First-principles data

## Y₂RuNi in #225
optB86b-vdW results
density of states within about 0.2 eV of the Fermi energy: 0.571 states/eV per atom
mean Fermi velocity ⟨vF⟩: 3.942 10⁵ m/s

## USbTe in #129, (100) slab, slab thickness = 8.5 Å
DFT (r2SCAN) results
remark: doubtful: it includes the strain energy of another functional's geometry
surface energy per unit area: 0.78 J m-2

## Ba3V2O8 in R-3m, Cr substituting for V, 1 in 4
hybrid DFT (HSE06) results
net spin magnetization integrated over the cell: 1 Bohr magnetons
largest atomic spin magnetic moment: 1.055 Bohr magnetons

## Zr2ZnSi in Amm2, (010) surface, 3.8 Å film
hybrid DFT (HSE06) results
remark: doubtful: it includes the strain energy of another functional's geometry
surface energy per unit area: 2.10 J m-2

## Pb₃CdSn₂Se₆ in #1, Ga atom occupying a Pb lattice site (site 1 of 3), substitution level 1/6
hybrid DFT (HSE06) results
remark: doubtful: it includes the strain energy of another functional's geometry
substitutional energy: 0.91 eV

## La₄InCl₅ in #2
SG4 results
density of states within about 0.4 eV of the Fermi energy: 0.562 states/eV per atom

## Ni₁₅Sn₄Sb in #123
DFT (r2SCAN) results
heat of formation: -0.13 eV/atom

## ordered HgS₀.₂₅Te₀.₇₅ in #160, In atom occupying a Hg lattice site (site 4 of 4), substitution level 1/16
MACE-MPA-0 (machine-learned potential) results
substitutional energy: -0.50 eV

## ordered CdS₀.₂Te₀.₈ in #8, neutral vacant Te site (site 4 of 4), 30 atoms/cell
PBE0@PBE results
computed HOMO-LUMO gap: 1.700 eV

## Sc₂Pd₂Ge in #15
DFT (r2SCAN) results
minimum atomic pair distance r_min: 2.585 Å

## Nb₆O in #12
DFT (PBEsol) results
density of states within about 0.4 eV of the Fermi energy: 0.696 states/eV per atom

## RuAl₂ in #139, (101) slab, slab thickness = 8.8 Å
DFT (PBEsol) results
electron work function: 4.33 eV

## cesium bromide, thin (101̄0)-oriented layer, around 13 Å in thickness
DFT (LDA) results
conduction band minimum below the vacuum level: 0.70 eV

## InCuGa2O4 in P-1, Br substituting for O (site 2 of 4), 1 in 16
DFT (r2SCAN) results
substitutional energy: 2.39 eV

## IrCu₃Al₆ in #156
DFT (r2SCAN) results
a-axis length: 4.154 Å
c: 9.983 Å
ρ: 6.062 g/cc
mean nearest-neighbour (NN) spacing: 2.463 Å
minimum atomic pair distance r_min: 2.420 Å

## Y₅Ir₃ in #193, Hf atom occupying an Y lattice site (14-fold site), substitution level 1/20
MVS results
density of states within about 0.4 eV of the Fermi energy: 0.721 states/eV per atom

## SrRuSn₃ in #107, Al atom occupying a Sn lattice site (6-fold site), substitution level 1/15
r2SCAN+rVV10+SOC results
remark: doubtful: it includes the strain energy of another functional's geometry
substitutional energy: 0.14 eV

## Sr₂CuGe₂ in #12
DFT (PBEsol) results
lowest optical phonon frequency at Γ (imaginary shown as negative): 53.21 cm^-1

## CaGeO3 perovskite in Pnma, (001) surface, 10.5 Å film
hybrid DFT (HSE06) results
computed smallest direct gap: 3.220 eV

## anti-rutile dititanium nitride, (110) slab, slab thickness = 13.9 Å
PET-OMAD-S (machine-learned potential) results
surface energy per unit area: 2.32 J m-2

## alpha′-Ag3In in Pm-3m, Bi substituting for Ag, 1 in 24
vdW-DF2 results
remark: doubtful
substitutional energy: 0.45 eV

## MgV₂Se₄ in #12, (010) slab, slab thickness = 5.1 Å
DFT (r2SCAN) results
remark: doubtful: it includes the strain energy of another functional's geometry
surface energy per unit area: 0.34 J m-2

## Cr₂InTe₄ in #141, Ni atom occupying a Cr lattice site, substitution level 1/8
hybrid DFT (HSE06) results
remark: doubtful
net spin magnetization integrated over the cell: 21.45 Bohr magnetons
largest atomic spin magnetic moment: 3.506 Bohr magnetons

## Sr₂Pt₄Si₃ in #5
r2SCAN+SOC results
remark: doubtful: the cell's symmetry or starting geometry may have kept it from a lower structure
density of states within about 0.4 eV of the Fermi energy: 0.512 states/eV per atom